Calculated properties

r2SCAN with HSE06 band edges run on Mo3Ru on an amorphous HfSiO4 substrate (remark: a learned potential made the glass; doubtful) finished: φBp = 4.588 eV
r2SCAN+rVV10 run on cubic V(110) deposited on SiO2(110) (I-42d) finished: closest atomic contact across the interface = 1.98 Å
r2SCAN+rVV10 with HSE06 band edges run on hexagonal Ti5Si3(10-10)/cubic Bi12GeO20(110) contact (remark: this method failed a lab check: a barrier's change between two metals on one substrate) finished: φBp = 2.18 eV
r2SCAN+rVV10 with HSE06 band edges run on tetragonal PbTiO3(100) grown on orthorhombic SrHfO3(010) finished: VBM of PbTiO3 relative to SrHfO3 = 1.24 eV, CBM of PbTiO3 relative to SrHfO3 = -1.65 eV
r²SCAN run on As substituting for Si at the NiSi(212)/Si(001) interface, at a coverage of 1.69 × 10¹⁴ atoms cm⁻² (remark: a nearly equal site gives another shift; the contact is strongly strained; an idealized interface; this method failed its lab check) finished: site energy w.r.t. the main interface site (substitutional, bulk-like Si) = 0.70 eV, energy at the substitutional site in the seventh Si atomic layer relative to the main interface site = 0.58 eV, substitutional impurity energy in the third atomic plane of silicon, referenced to the principal interface site = 0.11 eV, energy difference ΔE (substitutional site in the 2nd Si atomic plane minus main interfacial site) = 0.00 eV, total energy with the impurity replacing Si in the first atomic layer of Si minus that with it at the main interface site = 0.06 eV, ΔE (substituting for Si in bulk NiSi, relative to the main interface site) = 0.88 eV
r2SCAN+rVV10 run on orthorhombic TaB(010) deposited on monoclinic As2Te3(100) (remark: this method failed a lab check: work of separation) finished: ideal work of separation = 3.24 J/m2
r2SCAN+rVV10 with dielectric-dependent hybrid r2SCAN band edges run on tetragonal CdSnP2(100) grown on tetragonal CuAlTe2(001), coincidence cell 2 (remark: not checked against measurements) finished: VBM of CdSnP2 relative to CuAlTe2 = -0.62 eV, CBM of CdSnP2 relative to CuAlTe2 = -1.56 eV
r2SCAN+rVV10 run on tetragonal Nb3Si2(110) deposited on trigonal La2O3(0001) finished: closest atomic contact across the interface = 2.10 Å, interface dipole barrier = 2.32 eV